| compound | symmetry | case | method | remark | result |
|---|---|---|---|---|---|
| gaseous ZnHF⁻ | - | doublet, anion of: fluorohydridozinc | ωB97X-D3(BJ) | - | E_ZPE 0.146 eV |
| bixbyite In2O3 | Ia-3 | Li on In's site, on the In site with 6 O neighbours at a mean 2.19 Å, net spin 1 μB at charge +1 and 0 μB at charge 0 | DD-r²SCAN | the same atoms are lower as another defect; the carrier changes its orbital on the way; such barriers missed their lab check, and real ones can be far lower | classical barrier for electron capture at charge state +1 (configuration-coordinate diagram) 0.30 eV; ΔEb for e⁻ capture (Marcus), initial charge state +1 0.44 eV |